Sr$_{6}$YGa(BO$_{3}$)$_{6}$ [R-3]; DFT-r2SCAN; E$_{f}$ -3.05 eV/atom
BPH$_{6}$ [R3]; r2SCAN+rVV10; E$_{f}$ -0.09 eV/atom